Computed values

crystal & space group & system & functional & result & lab value \\
\hline
Cu$_2$Li & Immm, no. 71 & - & r2SCAN meta-GGA & density 6.26 g/cm³; energy above competing phases 36 meV/atom; cohesive energy 3.12 eV/atom; states at Fermi level 0.29 per eV per atom & - \\
Se$_2$I$_2$ (diselenium diiodide) & Aea2, no. 41 & - & r2SCAN+rVV10 & density 4.95 g/cm³; energy above competing phases 9 meV/atom; cohesive energy 2.05 eV/atom & - \\
Ni$_2$SiP & Pmc2$_1$, no. 26 & - & r2SCAN meta-GGA & density 6.11 g/cm³; energy above competing phases 55 meV/atom; cohesive energy 4.75 eV/atom; states at Fermi level 0.47 per eV per atom & - \\
VTi$_{15}$O$_{24}$ & P1, no. 1 & - & r2SCAN+U & density 4.44 g/cm³; energy above competing phases 9 meV/atom & - \\
GaV$_3$C$_2$ & P6$_3$/mmc, no. 194 & - & r2SCAN meta-GGA & density 6.31 g/cm³; energy above competing phases -4 meV/atom; cohesive energy 5.95 eV/atom; states at Fermi level 0.57 per eV per atom & - \\
LaCCl & C2/m, no. 12 & - & r2SCAN+rVV10 & density 4.48 g/cm³; energy above competing phases 32 meV/atom; cohesive energy 5.95 eV/atom; states at Fermi level 0.35 per eV per atom & - \\
ScSbS3 & P21/m & - & r2SCAN+rVV10 & density 3.76 g/cm³; energy above competing phases 48 meV/atom; cohesive energy 4.47 eV/atom & - \\
CoP & Pnma & - & r2SCAN meta-GGA & density 6.60 g/cm³; cohesive energy 4.56 eV/atom; states at Fermi level 0.308 per eV per atom & density 6.24 g/cm³ (MnP type) \\
KAs2 & C2/m & - & r2SCAN meta-GGA & density 3.58 g/cm³; cohesive energy 2.65 eV/atom & - \\
MoTaB$_2$ & Amm2, no. 38 & - & r2SCAN meta-GGA & density 11.53 g/cm³; energy above competing phases -5 meV/atom; cohesive energy 7.20 eV/atom; states at Fermi level 0.37 per eV per atom & - \\
CaMgSi (calcium magnesium silicide) & Pnma, no. 62 & - & r2SCAN meta-GGA & density 2.24 g/cm³; energy above competing phases -80 meV/atom; cohesive energy 3.32 eV/atom & - \\
Li$_2$Te (lithium telluride) & P6$_3$/mmc, no. 194 & - & r2SCAN meta-GGA & density 3.73 g/cm³; energy above competing phases 114 meV/atom; cohesive energy 2.89 eV/atom & Li2Te (Fm-3m): cohesive energy 2.97 eV per atom (heats of formation); Li2Te (fluorite, Fm-3m): density 3.39 g/cm³ (X-ray) \\
HfNb3 & Immm & - & r2SCAN meta-GGA & density 10.02 g/cm³; energy above competing phases 44 meV/atom; states at Fermi level 1.42 per eV per atom & - \\
ScTi2Ga4 & I4/mmm & no spin & r2SCAN meta-GGA & density 5.95 g/cm³; cohesive energy 4.11 eV/atom; states at Fermi level 0.642 per eV per atom & - \\
Nb$_7$S$_8$ & P3m1, no. 156 & - & r2SCAN meta-GGA & density 5.93 g/cm³; energy above competing phases 54 meV/atom; cohesive energy 5.75 eV/atom; states at Fermi level 0.56 per eV per atom & - \\
1T-VS2 & P-3m1 & - & r2SCAN+rVV10 & density 3.62 g/cm³; energy above competing phases 27 meV/atom; cohesive energy 4.73 eV/atom; states at Fermi level 0.15 per eV per atom & - \\
Rh$_2$Sc$_7$Se$_2$ & Imm2, no. 44 & - & r2SCAN+rVV10 & density 5.11 g/cm³; energy above competing phases -12 meV/atom; cohesive energy 5.32 eV/atom; states at Fermi level 0.65 per eV per atom & - \\
Zr2Ir3Si5 & Ibam & - & r2SCAN meta-GGA & density 9.52 g/cm³; energy above competing phases 3 meV/atom; cohesive energy 6.50 eV/atom; states at Fermi level 0.23 per eV per atom & - \\
Ni$_2$CuNaF$_7$ & C2/c, no. 15 & - & r2SCAN+U+rVV10 & density 4.44 g/cm³ & - \\
SnCaSe$_2$ & P4/mmm, no. 123 & - & r2SCAN+rVV10 & density 4.98 g/cm³; energy above competing phases 24 meV/atom; cohesive energy 4.15 eV/atom; states at Fermi level 0.00 per eV per atom & - \\
Al$_2$FeB$_2$ & P4/mbm, no. 127 & - & r2SCAN meta-GGA & density 4.59 g/cm³; energy above competing phases 61 meV/atom; cohesive energy 4.97 eV/atom; states at Fermi level 0.30 per eV per atom & - \\
Ni$_2$Ti & I4/mmm, no. 139 & - & r2SCAN meta-GGA & density 7.52 g/cm³; energy above competing phases 68 meV/atom; cohesive energy 5.04 eV/atom; states at Fermi level 0.78 per eV per atom & - \\
Ru3PdGa4 & Pmmm & - & r2SCAN meta-GGA & density 10.45 g/cm³; energy above competing phases 3 meV/atom; cohesive energy 4.73 eV/atom; states at Fermi level 0.31 per eV per atom & - \\
Ta2TeSe2 & P21/m & - & r2SCAN meta-GGA & density 9.79 g/cm³; energy above competing phases 13 meV/atom; cohesive energy 5.36 eV/atom; states at Fermi level 0.39 per eV per atom & - \\
Mn$_{23}$Lu$_6$ & Fm$\bar{3}$m, no. 225 & - & r2SCAN meta-GGA & density 7.80 g/cm³; energy above competing phases -38 meV/atom; cohesive energy 3.57 eV/atom; states at Fermi level 0.47 per eV per atom & - \\
Rh$_{12}$SrB$_6$ & R$\bar{3}$m, no. 166 & - & r2SCAN meta-GGA & density 9.58 g/cm³; energy above competing phases 15 meV/atom; cohesive energy 5.87 eV/atom; states at Fermi level 0.77 per eV per atom & - \\
SrBa$_2$TeO$_6$ & C2/m, no. 12 & - & r2SCAN meta-GGA & density 6.12 g/cm³; energy above competing phases -45 meV/atom; cohesive energy 5.08 eV/atom & - \\
orthorhombic germanium monotelluride & - & no spin & r2SCAN+rVV10 & density 6.20 g/cm³; cohesive energy 3.29 eV/atom & GeTe (R3m): cohesive energy 589 kJ/mol, or 3.05 eV per atom (heats of formation); GeTe (rhombohedral, low-temperature, R3m): density 6.29 g/cm³ (x-ray density) \\
Mn2Al13 & P-1 & - & r2SCAN meta-GGA & density 3.27 g/cm³; energy above competing phases 62 meV/atom; cohesive energy 3.61 eV/atom; states at Fermi level 0.37 per eV per atom & - \\
MgLiAs & F$\bar{4}$3m, no. 216 & - & r2SCAN meta-GGA & density 3.00 g/cm³; energy above competing phases 325 meV/atom; cohesive energy 2.62 eV/atom & - \\
Fe7SnN2 & P4/mmm & - & r2SCAN meta-GGA & density 7.74 g/cm³; energy above competing phases 94 meV/atom; cohesive energy 4.53 eV/atom; states at Fermi level 0.46 per eV per atom & - \\
MnSn$_2$ (manganese distannide) & I4/mcm, no. 140 & - & r2SCAN meta-GGA & density 7.68 g/cm³; energy above competing phases 49 meV/atom; cohesive energy 3.23 eV/atom; states at Fermi level 0.36 per eV per atom & - \\